Simulation summary

Q: What does SevenNet-0 (machine-learned potential) give for Hf3Se in #63 (with the lattice vectors of Ti3Se) (remark: doubtful: it relaxed to a cell whose proportions differ from the given one's by over 8%; without LO-TO splitting)?
A: The ω_max(Γ) is 225 cm⁻¹.

Task: estimate the SevenNet-0 (machine-learned potential) result for FNa2O2Rh in #164.
Answer: average volume per atom 11.7 A^3/atom

Task: estimate the PBEsol result for O6Os2Sr in #162.
Answer: average volume per atom 13.8 A^3/atom

Q: What does r2SCAN give for C5Si3Ti2 in #156 (remark: without LO-TO splitting)?
A: The ω_max(Γ) is 852 cm⁻¹.

Task: estimate the r2SCAN result for CGe3PbSi2Sn in #8.
Answer: electronic DOS in a window of about ±0.2 eV centered on the Fermi energy 0.071 states/eV per atom

Task: estimate the GW (G0W0@r2SCAN) result for ClI3Sb4Se4 in #8.
Answer: computed direct gap E_g,dir 1.152 eV

Q: What does HSE06 give for Cs2Al2As2S in C2/m (at 4 GPa)?
A: The lattice parameter a is 12.92 Å, the b lattice parameter is 3.965 Å, the lattice parameter c is 8.555 Å, the ρ is 4.472 g/cc, the mean nearest-neighbor separation is 2.613 Å and the minimum first-shell coordination distance d_min of As is 2.459 Å.

Task: estimate the r2SCAN result for pseudobrookite-type aluminum titanate (under uniaxial strain of +1.2% in the [010] direction).
Answer: longest O–neighbour distance in the first coordination sphere 2.144 Å and average transverse strain -0.268 %